Calculated properties

Crystal; Case; Method; Remark; ¹⁷O quadrupole coupling C_Q (eQV_zz/h) [MHz]
InGaZnO4 in a low-density amorphous state at 5.24 g/cm³; "O atom (bonded to 2 In and 2 Ga; to 1 In and 2 Ga without the defect; 3.84 Å from the defect) at interstitial H (charge -1; as a hydroxyl; nearest metals In at 2.4 Å, In at 2.5 Å, Zn at 2.6 Å, Zn at 2.8 Å and Ga at 3.1 Å)"; LAK on r²SCAN geometries; "such values missed their lab check; a learned potential made the glass; metals trap two of the electrons, and in HSE06 such forms are almost never as stable as charge +1; includes a lasting rearrangement of the glass"; -4.50